When the reaction PH3(g) + Cl* → PH2* + HCl(g) (exchange with a surface group; the two bonds swap partners) at a surface Ge atom next to Si on Cl-covered Si(001)-2×1 (2.36 nm² cell) is calculated with r²SCAN+rVV10 (remark: not checked against measurements; includes a rearrangement after desorption), the desorption energy of the volatile product is -0.24 eV.
We ran ωB97M-V//r²SCAN+rVV10 on the etch step *OH + *OH → *O + H2O(g) (H2O forming from OH and a neighbouring OH; once the site has reacted with 2 HBr) on clean m-ZrO₂(-111) (surface unit cell of 1.33 nm²) (remark: not checked against measurements; a better way to the gas may need less) and found that its energy to desorb the gaseous product is 1.82 eV.
We ran r²SCAN+rVV10 on the etch step (*O)3SiF + HCl(g) + H2O(g) → (*O)2SiClF + *OH + H2O(g) (HCl breaking the Si-O back bond, with H2O as the proton's relay) on α-cristobalite SiO2(101) with 4.9 single silanols per nm² (1.63 nm² cell) (remark: not checked against measurements; a better way to the gas may need less) and found that its E_des of the gaseous product is 0.61 eV.
We ran r²SCAN+rVV10 on the etch step (*Si)3SiH + I(g) → (*Si)3Si• + HI(g) (I• taking H) on Si(111), with one H on each top Si atom (1.15 nm² cell) (remark: not checked against measurements; the product is barely a minimum) and found that its E_des of the gaseous product is 0.19 eV.